Computed values

monoclinic Y5Sc4GaGe3 (space group Cm) by r2SCAN meta-GGA → ΔEf -0.7 eV atom⁻¹
CaTi2SnO6 (space group Amm2) by r2SCAN meta-GGA → ΔEf -3.0 eV atom⁻¹
hexagonal Ba2Mn2Bi2O (space group P6_3/mmc) by r2SCAN meta-GGA → ΔEf -1.3 eV atom⁻¹
orthorhombic RbPO2F2 (space group Pnma) by DFT (PBEsol) → ΔEf -2.6 eV atom⁻¹
orthorhombic Ti5Tl (space group Cmmm) by r2SCAN meta-GGA → ΔEf 0.0 eV atom⁻¹
Sc2Mg3Ag3 (space group R3m) by r2SCAN meta-GGA → ΔEf -0.2 eV atom⁻¹
orthorhombic CaHf4N6 (space group Cmcm) by HSE06 hybrid DFT → ΔEf -1.7 eV atom⁻¹
trigonal Ca2Ga2SeS4 (space group P-3m1) by r2SCAN+rVV10 → ΔEf -1.4 eV atom⁻¹
orthorhombic FeCoSi (space group Pnma) by r2SCAN meta-GGA → ΔEf -0.3 eV atom⁻¹
tetragonal Au3Cd5 (space group I4/mcm) by r2SCAN meta-GGA → ΔEf -0.2 eV atom⁻¹
Bi2OS2 (space group P4/nmm) by HSE06+D3 → ΔEf -0.7 eV atom⁻¹
monoclinic Na3Cu2FeO6 (space group C2/m) by r2SCAN+U → ΔEf -1.3 eV atom⁻¹